Computed values

| Compound | Symmetry | Case | Theory | Remark | Result | measured |
|---|---|---|---|---|---|---|
| tetragonal samarium nickel antimonide SmNiSb2 | P4/nmm, No. 129 | - | DFT-r2SCAN | - | volume per atom 23.0 A^3/atom | - |
| monoclinic platinum boride Pt5B2 | C2/c, No. 15 | - | DFT-r2SCAN | - | theoretical density 17.63 g/cc; atomisation energy per atom 6.05 eV/atom; density of states at the Fermi level 0.37 per eV per atom | - |
| Ni3InN | Pm-3m | - | DFT-PBEsol | - | theoretical density 9.09 g/cc; formation energy with respect to competing phases -20 meV/atom; density of states at the Fermi level 0.34 per eV per atom | - |
| triclinic magnesium chromium fluoride MgCr2F12 | P-1, No. 2 | - | DFT-HSE06 | - | calculated bandgap 2.76 eV | - |
| rhombohedral MgCN2 | R-3m, No. 166 | - | r²SCAN+rVV10 | - | magnetic moment 0.00 μ_B/atom | - |
| scheelite-type BaMoO4 | I4_1/a, No. 88 | - | G0W0 with spin-orbit coupling | - | calculated bandgap 6.60 eV | optical gap = 4.5 eV (scheelite, powder, ball-milled 5 h at 500 rpm, crystallite size 24 nm, UV-Vis absorption) |
| stannite Cu2CdSiTe4 | I-42m | neutral Cu vacancy | DFT-r2SCAN | - | change in net magnetic moment per vacancy 0.00 μ_B | - |
| hexagonal Re-Mn-Ir compound ReMnIr6 | P-6m2, No. 187 | - | DFT-r2SCAN | - | theoretical density 20.52 g/cc; formation energy with respect to competing phases 12 meV/atom; atomisation energy per atom 6.92 eV/atom; density of states at the Fermi level 0.69 per eV per atom | - |
| monoclinic barium indium nitride Ba3InN | C2/m, No. 12 | - | r²SCAN+rVV10 | - | magnetic moment 0.00 μ_B/atom | - |
| triclinic samarium yttrium oxide Sm11Y5O24 | P1, No. 1 | - | DFT-r2SCAN | - | optical dielectric constant calculated with r2SCAN 3.88 | - |
| rhombohedral Ni-Rh-Ga compound Ni3RhGa4 | R3, No. 146 | - | DFT-r2SCAN | - | volume per atom 12.8 A^3/atom | - |
| pyrochlore Y2Mn2O7 (110) surface | - | - | DFT-r2SCAN | may be polar | γ_surf 1.57 J/m2 | - |
| Zr2S3 | C2/m | - | r²SCAN+rVV10 | - | volume per atom 20.3 A^3/atom | - |
| rock-salt NbC | Fm-3m | (100) surface | BEEF-vdW, on RPBE's structures | - | ΔE_ads of H* (DFT, BEEF-vdW) 0.43 eV; adsorption energy ΔE_ads of OH calculated with the BEEF-vdW functional -0.54 eV; ΔΔE_ads(H − OH) from DFT with BEEF-vdW 0.97 eV | - |
| orthorhombic lanthanum aluminum selenide La3AlSe6 | Cmc2_1, No. 36 | - | derived from HSE06, and from the study of doping limits (r²SCAN, against HSE06's band edges) | - | doping-limit window width 2.38 eV | - |
| Tc3Mn4Ga2 | P-1 | - | DFT-r2SCAN | - | volume per atom 13.9 A^3/atom | - |
| monoclinic strontium copper oxide Sr4Cu2O7 (111) surface | C2/m, No. 12 | - | DFT-r2SCAN | may be polar | γ_surf 0.76 J/m2 | - |
| CaIrO3 | Pnma | (010) surface | DFT-r2SCAN | - | γ_surf 1.42 J/m2 | - |
| Zr3Pd4 | R-3 | - | DFT-r2SCAN | - | volume per atom 18.1 A^3/atom | - |
| trigonal cerium bismuth sulfide Ce3Bi2S | P-3m1, No. 164 | - | DFT-r2SCAN | the magnetic order is undecided | max. atomic moment 1.10 μ_B; μ_0M_s 0.09 T; unsigned degree of spin polarisation at E_F 25 % | - |
| tetragonal calcium tin oxide Ca4Sn2O | I4_1/amd, No. 141 | neutral Ca-site vacancy, Ca-rich limit | r²SCAN+rVV10 | - | ΔE_f 1.62 eV | - |
| rhombohedral Sr-Pd-Zn compound Sr2PdZn | R3m, No. 160 | - | DFT-r2SCAN | - | incompressibility 25 GPa | - |
| low clinoenstatite MgSiO3 | - | start: r²SCAN | GW (G0W0@r²SCAN) | - | calculated bandgap 8.43 eV | MgSiO3 (enstatite, Pbca): band gap = 8.8 eV (300 K, normal-incidence specular reflectance) |
| cubic gadolinium yttrium oxide Gd3YO6 | Ia-3, No. 206 | - | DFT-HSE06 | - | volume per atom 15.5 A^3/atom | - |